Calculated properties

[r2SCAN] tetragonal FeO4V2: maximum on-site magnetic moment = 3.46 Bohr magnetons, magnetization = 0.00 T, abs(P(EF)) = 100 %, energy of the lowest non-ferromagnetic order relative to the ferromagnetic state = -148 meV per magnetic atom; vs experimental value: FeO4V2 (spinel, Fd-3m): saturation moment per atom = 0.151 μB
[r2SCAN+rVV10] CoFPZn (Cmc21, #36) (remark: the magnetic order is undecided): maximum on-site magnetic moment = 0.32 Bohr magnetons, magnetization = 0.05 T, abs(P(EF)) = 33 %, energy of the lowest non-ferromagnetic order relative to the ferromagnetic state = 0.0 meV per magnetic atom
[r2SCAN+rVV10] Bi2NiSiS6 (P-1): maximum on-site magnetic moment = 1.40 Bohr magnetons, magnetization = 0.00 T, energy of the lowest non-ferromagnetic order relative to the ferromagnetic state = -27 meV per magnetic atom
[r2SCAN+U] CaO6P2Ti (P21, #4) (remark: the magnetic order is undecided): maximum on-site magnetic moment = 0.75 Bohr magnetons, magnetization = 0.05 T, energy of the lowest non-ferromagnetic order relative to the ferromagnetic state = -2 meV per magnetic atom
[r2SCAN] RuSb2O6 (P42/mnm): maximum on-site magnetic moment = 0.14 Bohr magnetons, magnetization = 0.02 T, abs(P(EF)) = 86 %, energy of the lowest non-ferromagnetic order relative to the ferromagnetic state = 7 meV per magnetic atom
[r2SCAN] AlBa2MnN3 (P-1, #2): maximum on-site magnetic moment = 3.34 Bohr magnetons, magnetization = 0.00 T, energy of the lowest non-ferromagnetic order relative to the ferromagnetic state = -312 meV per magnetic atom
[r2SCAN] Mn12Nb2Ti3Zr (P-62m, #189): maximum on-site magnetic moment = 3.07 Bohr magnetons, magnetization = 0.00 T, abs(P(EF)) = 0.00 %
[r2SCAN] MnFe2CoPt4 (P4/mmm): maximum on-site magnetic moment = 3.96 Bohr magnetons, magnetization = 0.58 T, abs(P(EF)) = 55 %, energy of the lowest non-ferromagnetic order relative to the ferromagnetic state = -63 meV per magnetic atom
[r2SCAN+U] Ca5Cu6O12 (P2/c, #13): maximum on-site magnetic moment = 0.66 Bohr magnetons, magnetization = 0.00 T, energy of the lowest non-ferromagnetic order relative to the ferromagnetic state = -3 meV per magnetic atom
[r2SCAN] AgGe4Mn5 (P-3, #147) (remark: the magnetic order is undecided): maximum on-site magnetic moment = 3.48 Bohr magnetons, magnetization = 1.18 T, abs(P(EF)) = 7 %, energy of the lowest non-ferromagnetic order relative to the ferromagnetic state = 0.0 meV per magnetic atom
[r2SCAN] LaN3Yb2 (R-3m, #166): maximum on-site magnetic moment = 0.83 Bohr magnetons, magnetization = 0.00 T, abs(P(EF)) = 0.00 %, energy of the lowest non-ferromagnetic order relative to the ferromagnetic state = -5 meV per magnetic atom
[r2SCAN] Ag2O5Zn2 (P-3m1, #164): maximum on-site magnetic moment = 0.59 Bohr magnetons, magnetization = 0.00 T, abs(P(EF)) = 0.00 %, energy of the lowest non-ferromagnetic order relative to the ferromagnetic state = -66 meV per magnetic atom
[r2SCAN+U] FeO10ScZn7 (Pm, #6): maximum on-site magnetic moment = 3.81 Bohr magnetons, energy of the lowest non-ferromagnetic order relative to the ferromagnetic state = -132 meV per magnetic atom
[r2SCAN] Fe2SiN3 (Cmc21): maximum on-site magnetic moment = 3.25 Bohr magnetons, magnetization = 0.00 T, abs(P(EF)) = 0.00 %, energy of the lowest non-ferromagnetic order relative to the ferromagnetic state = -270 meV per magnetic atom
[r2SCAN+rVV10] IrO5Ta (Pnma, #62): maximum on-site magnetic moment = 0.34 Bohr magnetons, magnetization = 0.00 T, abs(P(EF)) = 0.00 %, energy of the lowest non-ferromagnetic order relative to the ferromagnetic state = -7 meV per magnetic atom
[r2SCAN] Ga2Hf2TaTi (P-4m2, #115) (remark: the magnetic order is undecided): maximum on-site magnetic moment = 0.37 Bohr magnetons, magnetization = 0.00 T, abs(P(EF)) = 0.00 %, energy of the lowest non-ferromagnetic order relative to the ferromagnetic state = -2 meV per magnetic atom
[r2SCAN+rVV10] BiIr2O7 (Imma, #74): maximum on-site magnetic moment = 0.46 Bohr magnetons, magnetization = 0.06 T, abs(P(EF)) = 37 %, energy of the lowest non-ferromagnetic order relative to the ferromagnetic state = -30 meV per magnetic atom
[r2SCAN] GaO2Sr3 (C2/m, #12) (remark: the magnetic order is undecided): maximum on-site magnetic moment = 0.03 Bohr magnetons, magnetization = 0.01 T, abs(P(EF)) = 12 %
[r2SCAN+rVV10] 1T-VS2 (P-3m1) (remark: the magnetic order is undecided): maximum on-site magnetic moment = 1.04 Bohr magnetons, magnetization = 0.22 T, abs(P(EF)) = 63 %, energy of the lowest non-ferromagnetic order relative to the ferromagnetic state = 3 meV per magnetic atom
[r2SCAN] GeO6RuTi (P21/c, #14): maximum on-site magnetic moment = 1.02 Bohr magnetons, magnetization = 0.00 T, energy of the lowest non-ferromagnetic order relative to the ferromagnetic state = -113 meV per magnetic atom
[r2SCAN+U+rVV10] Cr2Cu3F17 (P-1, #2): maximum on-site magnetic moment = 1.54 Bohr magnetons, magnetization = 0.00 T, energy of the lowest non-ferromagnetic order relative to the ferromagnetic state = -48 meV per magnetic atom
[r2SCAN+U] Cu2MnO6Ti (P1, #1) (remark: the magnetic order is undecided): maximum on-site magnetic moment = 3.22 Bohr magnetons, magnetization = 0.00 T, energy of the lowest non-ferromagnetic order relative to the ferromagnetic state = -77 meV per magnetic atom
[r2SCAN+U+rVV10] BiMnF6 (P-1) (remark: the magnetic order is undecided): maximum on-site magnetic moment = 3.33 Bohr magnetons
[r2SCAN+U] BiCrGeO5 (Pbam, #55): maximum on-site magnetic moment = 2.41 Bohr magnetons, magnetization = 0.00 T, energy of the lowest non-ferromagnetic order relative to the ferromagnetic state = -41 meV per magnetic atom
[r2SCAN] NaMn2NS (P4mm): maximum on-site magnetic moment = 3.54 Bohr magnetons, magnetization = 0.00 T, energy of the lowest non-ferromagnetic order relative to the ferromagnetic state = -464 meV per magnetic atom
[r2SCAN] Al4Fe5 (I4/mmm, #139): maximum on-site magnetic moment = 2.82 Bohr magnetons, magnetization = 1.25 T, abs(P(EF)) = 40 %, energy of the lowest non-ferromagnetic order relative to the ferromagnetic state = 119 meV per magnetic atom
[r2SCAN+U] BeF6Mn2 (Ccce, #68): maximum on-site magnetic moment = 4.28 Bohr magnetons, magnetization = 0.00 T, energy of the lowest non-ferromagnetic order relative to the ferromagnetic state = -7 meV per magnetic atom
[r2SCAN+U+rVV10] Cr2MnO8 (P-3, #147) (remark: the magnetic order is undecided): maximum on-site magnetic moment = 2.52 Bohr magnetons, magnetization = 0.25 T, energy of the lowest non-ferromagnetic order relative to the ferromagnetic state = 0.0 meV per magnetic atom
[r2SCAN+U] F8Mn3 (P-1, #2): maximum on-site magnetic moment = 4.15 Bohr magnetons, magnetization = 1.09 T, energy of the lowest non-ferromagnetic order relative to the ferromagnetic state = 1 meV per magnetic atom
[r2SCAN] Cr2Si (I4/mmm, #139): maximum on-site magnetic moment = 1.39 Bohr magnetons, magnetization = 0.00 T, abs(P(EF)) = 0.00 %, energy of the lowest non-ferromagnetic order relative to the ferromagnetic state = -24.1 meV per magnetic atom
[r2SCAN] Co2In2Si3 (P3, #143) (remark: the magnetic order is undecided): maximum on-site magnetic moment = 0.81 Bohr magnetons, magnetization = 0.04 T, abs(P(EF)) = 3 %, energy of the lowest non-ferromagnetic order relative to the ferromagnetic state = 0.0 meV per magnetic atom
[r2SCAN+rVV10] CoGaSb3Sn2 (Pmmm, #47): maximum on-site magnetic moment = 0.86 Bohr magnetons, magnetization = 0.00 T, abs(P(EF)) = 0.00 %, energy of the lowest non-ferromagnetic order relative to the ferromagnetic state = -16 meV per magnetic atom